## amorphous Al$_2$O$_3$ with 7.2 OH per 100 Å² of surface, tetraisopropoxohafnium adsorbed, 2.22 nm² cell
r²SCAN+rVV10 results
remark: includes a surface proton's move; one patch of a glass that a learned potential made; the slab has a lower form
shift in the slab cell's dipole moment caused by adsorption (positive end towards vacuum counted as positive): 0.17 e Å
zero-point energy correction to the adsorption energy: 0.11 eV
entropy of adsorption in the harmonic approximation at 250 °C and 1 bar: -286 J/(mol K)

## amorphous SiO$_2$ with a methylated surface, used as a model of SiOCH, having 2.8 Si-CH$_3$ and 1.4 OH per square nanometer, methanesulfonic acid adsorbed, 1.45 nm² cell
r²SCAN+rVV10 results
remark: one patch of a glass that a learned potential made; the slab may have a lower form
shift in the slab cell's dipole moment caused by adsorption (positive end towards vacuum counted as positive): -0.46 e Å
zero-point energy correction to the adsorption energy: 0.05 eV
entropy of adsorption in the harmonic approximation at 250 °C and 1 bar: -183 J/(mol K)